First-principles data

compound & case & theory & remark & result \\
\hline
bare Re(0001) & reaction SiH4 → SiH3* + H* (dissociative adsorption), 1.05 nm² cell & rev-vdW-DF2//r2SCAN+rVV10 & r2SCAN+rVV10 missed its lab check on barriers & activation barrier (from the adsorbed state) 0.05 eV; transition-state energy (relative to the separated reactants) -2.54 eV; reverse barrier 0.28 eV \\
ScF3(100) at its sixfold site & ligand transfer F* + Hacac → acac* + HF, which hands acac to a top Sc atom (originally bonded to 6 F), 1.62 nm² cell & RPBE//r2SCAN+rVV10 & r2SCAN+rVV10 missed its lab check on barriers; a higher saddle may lie on the way; a lower path may exist; the barrier may be largely the molecule's release from another site; the saddle covers only part of the step & activation barrier (from the adsorbed state) 1.18 eV; transition-state energy (relative to the separated reactants) 0.45 eV; reverse barrier (from the adsorbed products) 0.39 eV \\